DFT results

| compound | symmetry | theory | result |
|---|---|---|---|
| MgPtAu | Cm, #8 | r2SCAN | stiffness coefficient c44 77.4 GPa; stiffness coefficient c55 52.4 GPa; stiffness coefficient c66 67.6 GPa; stiffness coefficient c15 18.7 GPa; stiffness coefficient c25 5.1 GPa; stiffness coefficient c35 -18.5 GPa |
| SrCaCuGa | Amm2, #38 | r2SCAN | stiffness coefficient c11 56.2 GPa; stiffness coefficient c12 27.0 GPa; stiffness coefficient c13 29.7 GPa; stiffness coefficient c22 50.7 GPa; stiffness coefficient c23 25.0 GPa; stiffness coefficient c33 51.2 GPa |
| LiLaGe2 | Pnma, #62 | r2SCAN | stiffness coefficient c11 69.8 GPa; stiffness coefficient c12 40.1 GPa; stiffness coefficient c13 30.9 GPa; stiffness coefficient c22 141 GPa; stiffness coefficient c23 33.7 GPa; stiffness coefficient c33 129 GPa |
| Y2PtAg | P2_1/m, #11 | r2SCAN | stiffness coefficient c44 37.5 GPa; stiffness coefficient c55 21.8 GPa; stiffness coefficient c66 33.9 GPa; stiffness coefficient c15 8.4 GPa; stiffness coefficient c25 2.8 GPa; stiffness coefficient c35 1.7 GPa |